Relaxed structures from a DFT study of Ge on Si's site near the interface of SiO2 on Si0.5Ge0.5(001) strained to Si

They can include metastable forms and reference structures, such as a clean host or a free molecule. Learned potentials proposed many of the starting structures, and made any amorphous part.

A periodic cell (Ge89H12O138Si177), relaxed in HSE06:
416
Lattice="10.8886 10.8886 0 -10.8886 10.8886 0 0.5626 0.159 30.5215" pbc="T T T"
O -8.025 8.156 0.155
O 2.865 8.156 0.153
O -2.513 2.667 0.277
O -2.515 13.555 0.274
Si 1.7 7.077 0.6
Si -6.95 9.312 0.64
Si 3.94 9.312 0.639
Si -6.487 15.043 0.632
Si 4.404 15.041 0.631
Si 1.698 17.964 0.599
Si -9.568 12.107 0.717
Si 1.325 12.102 0.707
Si -3.38 7.338 0.782
Si -1.744 9.102 0.754
Si -3.602 12.421 0.774
Si 7.288 12.42 0.773
Si -3.38 18.224 0.782
Si -1.745 19.988 0.754
Si -1.443 3.779 0.858
Si -1.443 14.665 0.855
Si 2.818 5.402 1.885
Si 2.817 16.288 1.881
Si -2.575 5.488 2.022
Ge -5.264 8.218 1.952
Ge 0.135 8.221 1.971
Ge 5.625 8.218 1.951
Si -8.079 10.862 2.019
Si 2.811 10.862 2.018
Ge -5.179 13.671 2.046
Ge 5.712 13.671 2.047
Si -2.574 16.374 2.02
Ge 0.134 19.108 1.971
Si -2.598 10.816 2.128
Si 8.291 10.815 2.127
Ge 0.123 2.631 2.177
Ge 0.121 13.511 2.17
Ge -6.678 6.765 3.322
Ge 4.212 6.767 3.324
Si 1.547 4.079 3.395
Ge -1.172 6.788 3.443
Si -9.399 9.536 3.435
Si 1.491 9.538 3.435
Ge -6.676 12.272 3.368
Ge 4.214 12.271 3.368
Si 1.546 14.962 3.388
Ge -1.173 17.674 3.443
Si -3.877 4.144 3.473
Si -4.003 9.546 3.484
Si 6.886 9.546 3.483
Si -3.877 15.033 3.472
Ge -1.257 12.155 3.564
Ge 9.633 12.155 3.563
Si -8.014 8.169 4.757
Si -2.583 8.189 4.804
Si 2.876 8.171 4.757
Si -8.002 13.649 4.802
Si 2.886 13.649 4.8
Ge -5.325 16.318 4.836
Ge 0.184 16.273 4.848
Ge 5.562 16.317 4.836
Si -2.583 19.077 4.803
Si -2.57 2.759 4.858
Ge 0.184 5.389 4.852
Ge 0.153 10.802 4.929
Ge -5.351 10.894 4.868
Ge 5.539 10.893 4.868
Si -2.57 13.648 4.858
Ge 0.152 21.69 4.929
Ge -3.91 6.813 6.23
Ge 1.576 6.802 6.223
Si -6.73 9.512 6.216
Si 4.16 9.512 6.217
Ge -9.336 12.258 6.232
Ge 1.553 12.259 6.232
Si -6.691 14.974 6.237
Si 4.195 14.973 6.236
Ge -3.909 17.702 6.231
Ge 1.574 17.688 6.221
Si -1.221 4.064 6.251
Si -1.275 9.486 6.272
Ge -3.922 12.273 6.251
Ge 6.967 12.271 6.251
Si -1.221 14.954 6.25
Si -1.275 20.373 6.272
Si -2.576 5.401 7.624
Ge -5.315 8.21 7.63
Ge 0.15 8.164 7.636
Ge 5.575 8.209 7.631
Si -8.039 10.847 7.635
Si 2.851 10.847 7.635
Si -2.575 16.29 7.625
Ge 0.147 19.049 7.636
Ge 0.156 2.736 7.662
Si 2.881 5.416 7.654
Si -2.592 10.863 7.651
Si 8.297 10.859 7.652
Ge 0.155 13.626 7.662
Ge -5.302 13.659 7.653
Ge 5.584 13.656 7.65
Si 2.878 16.304 7.654
Si 1.552 4.071 9.047
Ge -1.233 6.766 9.032
Si -3.937 9.541 9.046
Si 1.516 9.519 9.039
Si 6.952 9.538 9.05
Ge -6.702 12.248 9.017
Ge 4.187 12.247 9.019
Si 1.549 14.96 9.05
Si 6.989 14.973 9.049
Ge -1.236 17.655 9.037
Si 1.514 20.405 9.037
Ge 4.209 6.811 9.068
Ge -1.254 12.241 9.072
Ge 9.635 12.238 9.07
Si -3.897 14.976 9.052
Ge 4.206 17.7 9.066
Ge 0.159 5.382 10.448
Si -2.587 8.168 10.391
Si 8.298 8.165 10.4
Ge -5.326 10.892 10.445
Ge 5.563 10.89 10.447
Si -8.001 13.63 10.448
Si 2.885 13.629 10.447
Si 2.851 8.207 10.458
Ge 0.145 10.839 10.467
Si -2.587 13.644 10.48
Si 8.3 13.64 10.476
Ge -5.271 16.304 10.468
Ge 0.156 16.271 10.454
Ge 5.615 16.303 10.462
Si 2.849 19.095 10.457
Ge 0.144 21.724 10.468
Si -1.286 9.481 11.806
Si 9.6 9.481 11.811
Si -6.721 9.577 11.844
Si 4.17 9.575 11.848
Ge -9.322 12.235 11.847
Si -1.223 4.07 11.866
Si 4.227 4.072 11.855
Ge -3.873 6.809 11.858
Ge 1.546 6.773 11.855
Ge 1.564 12.238 11.852
Ge -3.971 12.287 11.884
Ge 6.919 12.284 11.885
Si -1.225 14.961 11.879
Si 4.225 14.959 11.852
Ge -3.876 17.696 11.875
Ge 1.545 17.662 11.858
Ge 0.175 2.721 13.243
Ge 0.069 8.117 13.208
Ge -5.304 8.242 13.177
Ge 5.58 8.242 13.195
Si -2.654 10.798 13.172
Si 8.233 10.797 13.18
Ge 0.067 19.006 13.213
Si -2.535 5.416 13.274
Si 2.923 5.403 13.257
Si -8.018 10.886 13.319
Si 2.867 10.883 13.317
Ge 0.179 13.615 13.255
Si -2.539 16.302 13.294
Si 2.923 16.291 13.257
Ge -5.335 13.682 13.374
Ge 5.554 13.683 13.368
Si 1.465 9.445 14.55
Ge -1.275 12.135 14.501
Ge 9.616 12.136 14.502
Si 1.465 20.337 14.549
Si 1.59 4.059 14.632
Ge 4.267 6.848 14.627
Si -3.974 9.53 14.649
Si 1.594 14.957 14.648
Ge 4.282 17.736 14.61
Si 6.917 9.532 14.665
Si -3.868 15.031 14.736
Si 7.028 15.039 14.714
Ge -1.247 6.778 14.757
Ge -6.723 12.28 14.825
Ge 4.163 12.28 14.816
Ge -1.246 17.67 14.77
Si 0.056 10.721 15.86
Si 8.373 13.555 15.941
Si 2.819 19.055 15.944
Si 0.055 21.61 15.865
Si 2.803 8.169 15.968
Si -2.516 13.538 15.954
Ge 0.249 5.373 16.068
Ge -5.049 5.715 16.103
Ge 5.822 5.71 16.121
Si -2.636 8.232 16.073
Si 8.255 8.232 16.095
Ge 0.247 16.269 16.092
Si 3.002 2.989 16.211
Ge -5.267 10.869 16.162
Ge 5.615 10.882 16.163
Si 3.017 13.874 16.213
O 1.083 0.873 16.596
O 1.089 11.764 16.583
Si -0.809 3.604 17.225
Si -0.81 14.485 17.23
Si 4.221 4.595 17.342
Si -1.454 9.749 17.349
Si 4.258 15.476 17.329
Si 1.828 6.573 17.377
Si -6.902 9.591 17.353
Si 3.986 9.598 17.359
Si 9.423 9.773 17.362
Si -3.578 12.044 17.403
Si 7.3 12.077 17.39
Si 1.866 17.464 17.364
Si 0.801 2.001 17.724
O 2.288 2.662 17.705
Si 0.809 12.89 17.713
O 2.299 13.544 17.703
Ge -3.938 7.179 17.781
Ge 6.941 7.172 17.791
O 3.068 5.635 17.893
O -2.471 10.93 17.893
O 8.405 10.964 17.867
O 3.098 16.513 17.863
H -7.819 10.55 18.025
H 3.075 10.556 18.043
H -1.246 4.017 18.569
O -5.899 14.83 18.617
H -1.26 14.864 18.579
O 5.032 14.868 18.623
O 1.107 7.203 18.691
O -0.893 8.948 18.665
O -4.102 12.878 18.702
O 6.811 12.913 18.7
O 1.248 18.136 18.711
O -0.937 19.949 18.741
Si -5.548 8.55 18.896
Si 5.337 8.554 18.902
O 0.337 1.229 19.066
O 0.339 12.116 19.051
O -3.329 4.478 19.424
Si -0.243 7.673 19.429
Si -4.598 14.261 19.374
Si 6.333 14.299 19.379
O -3.379 15.333 19.419
O -1.28 6.417 19.477
O -1.291 17.162 19.467
Ge -0.231 18.546 19.49
Si -2.858 6.025 19.663
O -4.959 9.851 19.728
O 5.926 9.853 19.735
Si -2.891 16.87 19.66
O -6.109 7.527 20.054
O 4.758 7.535 20.055
Si 0.037 1.254 20.647
Si 0.06 12.151 20.636
O 0.18 8.165 20.908
O -5.071 13.967 20.872
O 5.861 14 20.877
O -1.526 12.101 21.009
O 9.336 12.073 21.003
O 0.229 19.021 21.088
O 0.65 2.631 21.191
Si -5.23 10.407 21.228
Si 5.643 10.415 21.232
O 0.702 13.519 21.168
O -3.15 17.196 21.242
O -3.118 6.316 21.252
O -10.173 10.808 21.283
O 0.724 10.8 21.251
O -6.248 11.654 21.308
O 4.662 11.691 21.297
O -7.649 13.833 21.54
O 3.281 13.885 21.532
Si -6.287 7.669 21.661
Si 4.572 7.683 21.661
Si -6.189 13.21 21.748
Si 4.734 13.245 21.743
O -3.827 10.921 21.811
O 7.052 10.879 21.842
O 1.606 4.977 21.915
Si 0.061 9.457 21.87
O 1.61 15.885 21.909
O 3.051 7.276 22.014
O 3.076 18.177 22.017
Si 0.074 20.372 21.964
Si 1.772 3.357 22.084
O -5.897 9.19 22.071
O 4.931 9.214 22.061
O -1.52 9.728 22.106
Si -2.275 11.157 22.104
Si 8.598 11.154 22.126
Si 1.803 14.266 22.072
O 9.376 9.739 22.178
O -5.333 6.666 22.483
O 5.539 6.701 22.491
Si -3.837 6.107 22.692
Si -3.865 16.997 22.687
Si 2.339 6.084 22.837
Si 2.34 16.995 22.832
O -3.918 15.439 23.141
O -3.87 4.553 23.163
O 0.785 9.17 23.273
O -5.678 13.403 23.272
O 5.238 13.424 23.271
O 0.798 20.138 23.381
O 1.497 2.848 23.587
O 3.479 5.259 23.632
O -2.143 11.838 23.554
O 8.718 11.881 23.554
O 1.528 13.743 23.57
O 3.468 16.162 23.637
O 1.343 6.706 23.936
O -3.138 6.962 23.877
O 1.344 17.628 23.923
O -3.15 17.833 23.874
Si -4.688 14.379 24.103
Si 6.219 14.396 24.117
H 1.948 3.256 24.331
H 1.97 14.152 24.318
Si 0.68 8.082 24.455
Si 0.674 18.977 24.495
O -0.847 7.771 24.792
O -0.861 18.65 24.773
O -3.673 13.446 24.939
Si -2.784 12.097 25.003
Si 8.094 12.108 25.016
O 7.204 13.457 24.983
Si 3.926 5.115 25.165
Si -2.28 7.227 25.222
O -5.556 15.227 25.172
O 5.339 15.258 25.166
Si 3.923 16.018 25.166
Si -2.291 18.108 25.215
O -3.683 10.808 25.44
O 7.203 10.809 25.44
O 2.743 4.217 25.824
O 4.069 6.565 25.844
O 1.4 8.648 25.764
O 2.751 15.105 25.824
O 4.054 17.465 25.853
O 1.36 19.468 25.852
O -2.132 5.826 26.034
O -1.552 12.342 26.017
O 9.335 12.336 26.025
O -2.137 16.711 26.034
O -2.924 8.37 26.18
O 7.954 8.365 26.17
O -5.436 8.829 26.218
O 5.445 8.832 26.221
Si -3.995 9.559 26.43
Si 6.888 9.558 26.428
H -8.069 10.588 26.357
H 2.849 10.62 26.398
O 0.787 2.667 26.677
O 0.787 13.561 26.674
Si -6.322 7.666 26.933
Si 4.56 7.662 26.926
Si 2.163 9.444 26.942
Si -8.73 9.429 26.967
Si -0.711 2.23 27.149
Si 2.056 3.556 27.126
Si -0.71 13.121 27.145
Si 2.058 14.447 27.124
O -1.492 3.615 27.492
Si -1.881 5.193 27.502
O -1.496 14.503 27.493
Si -1.885 16.081 27.503
O -7.605 8.413 27.58
O 3.262 8.398 27.556
O -7.725 13.512 27.833
O 3.164 13.514 27.835
O -3.971 10.177 27.933
O 6.919 10.175 27.932
O 5.339 15.047 27.929
O -5.555 15.05 27.932
O -5.447 6.84 28.026
O 5.431 6.842 28.029
O 1.644 4.75 28.117
O 1.095 9.939 28.056
O 1.644 15.643 28.113
O 1.124 20.848 28.094
O -0.664 6.033 28.197
O -0.668 16.921 28.197
O -3.247 5.365 28.342
O -5.478 12.357 28.288
O 5.41 12.353 28.284
O -3.252 16.256 28.34
O -0.526 12.06 28.364
O 10.362 12.062 28.371
Si -6.288 13.73 28.532
Si 4.603 13.728 28.529
Si -4.835 16.349 28.605
Si 6.059 16.345 28.604
Si -4.711 11.124 29.016
Si 6.179 11.123 29.013
Si 0.607 5.527 29.072
Si 0.14 10.754 29.072
Si 11.026 10.761 29.09
Si 0.605 16.417 29.07
O -0.967 9.741 29.697
O 9.92 9.736 29.696
O 1.439 6.708 29.795
O -5.773 10.221 29.841
O 5.118 10.22 29.84
O 1.436 17.598 29.793
H -3.109 7.252 29.875
H -3.11 18.139 29.875
O -3.618 11.794 29.989
O 7.271 11.797 29.986
O 0.02 4.485 30.142
O -6.472 14.056 30.108
O 4.423 14.053 30.106
O 0.021 15.373 30.14
H 2.485 2.241 30.227
O 5.782 5.39 30.208
H 2.492 13.142 30.235
O 5.785 16.277 30.206
O -9.96 11.225 30.415
O 0.962 11.213 30.38
